DFT results

[r²SCAN+rVV10] K₅AgO₂Se (P4/mmm, #123), -1% axial strain in the [001] direction: conduction-band effective mass = 1.08 m₀
[GGA-PBEsol] YGaAl2N4 (C2/m), on the lattice of InGaAl2N4: conduction-band effective mass = 0.43 m₀
[r²SCAN+D3(BJ)] SnO (Pmn21), -0.5% biaxial strain in the (100) plane: conduction-band effective mass = 0.35 m₀
[rev-vdW-DF2] As₇PS₁₂ (Pm, #6), in the unit cell of Sb₇PS₁₂: conduction-band effective mass = 0.40 m₀
[HSE] Rb2NaSbO4 (I-4): conduction-band effective mass = 0.46 m₀
[TASK] MgSc₂SiN₄ (I-42m, #121): conduction-band effective mass = 0.85 m₀
[GGA-PBEsol] Al3Sc2In2N7 (I4/mmm): conduction-band effective mass = 0.28 m₀
[r²SCAN-L] MgLi₂SiS₄ (I-42m, #121): conduction-band effective mass = 0.54 m₀
[r²SCAN+D3(BJ)] C₂N₂S (Pbca, #61): conduction-band effective mass = 1.61 m₀
[optB88-vdW] Pb₄SnSe₃Te₂ (R-3m, #166) (remark: doubtful): conduction-band effective mass = 0.12 m₀
[GGA-PBEsol] Mg6S2SeTe3 (P3m1): conduction-band effective mass = 0.22 m₀
[GGA-PBEsol] B2Al5As4P3 (R3m): conduction-band effective mass = 0.20 m₀
[rVV10] PbAuF₅ (P-1, #2) (remark: doubtful): conduction-band effective mass = 0.73 m₀
[r²SCAN+D3(BJ)] C₂As₂F₁₂N₂Te₄ (P2₁/c, #14), external pressure of 1 GPa: conduction-band effective mass = 1.96 m₀
[r²SCAN+D3(BJ)] C₁₂H₁₀Cl₂HgN₂O₄ (P-1, #2), biaxially strained by -1.5% in the (001) plane (remark: doubtful: the result may have an error that comes from the set-up or the analysis): conduction-band effective mass = 5.47 m₀
[mBEEF] lead metatantalate (PbTa₂O₆) (Pmma, #51): conduction-band effective mass = 0.66 m₀